Q: What does PBEsol give for the Co-Ag-Al compound CoAgAl2 (space group P4mm)?
A: The lattice parameter a is 3.199 Å, the length of lattice vector c is 5.518 Å, the mass per unit volume is 6.493 g/cm3, the mean nearest-neighbour (NN) spacing is 2.500 Å and the shortest interatomic distance is 2.443 Å.

Q: What does PBE give for a neutral O vacancy (next to 2 Zr) in Ba2HfZrO6 (space group P4/mmm) (30-atom cell)?
A: The average outward movement of the atoms coordinating the defect site is 0.020 Å and the max. displacement of host atoms is 0.062 Å.

Q: What does HSE06 give for a sheet of Na2ReIBr5?
A: The highest spin magnetic moment among all atomic sites is 2.655 μB.

Q: What does rVV10 give for a 2D sheet of BiScSe2Te (space group R3m) (number of layers: 1) (remark: doubtful)?
A: The E_vac − E_VBM is 5.7 eV.

Q: What does rev-vdW-DF2 give for a neutral Se vacancy (VSe) in MoSeTe (space group P-3m1) (+1.2% biaxial strain in the (0001) plane of the ordered structure, 24-atom supercell)?
A: The theoretical HOMO-LUMO gap is 0.000 eV.

Task: estimate the PBE result for a Co-on-Fe substitution (CoFe) in ZnFe2O4 (zinc iron oxide) (space group I41/amd) (1/8 substitution).
Answer: lattice parameter a 5.943 Å, length of lattice vector c 8.551 Å, mean dopant-site bond length (CN = 6) 1.949 Å and relative change in volume per atom -1.607 %

Q: What does LDA give for the (001) face of pyrite-type RuS2 (space group Pa-3) (11.2 Å thick film)?
A: The EA is 4.4 eV.

Task: estimate the PBE result for Cs3KTa2Cl12 (cesium potassium tantalum chloride) (space group P-4m2).
Answer: mass per unit volume 3.521 g/cm3, mean nearest-neighbour (NN) spacing 2.704 Å, lattice parameter a 7.426 Å, length of lattice vector c 10.48 Å, mean separation ⟨d⟩ between cesium and its 12 closest neighbors 3.731 Å and mean separation ⟨d⟩ between potassium and its 12 closest neighbors 3.670 Å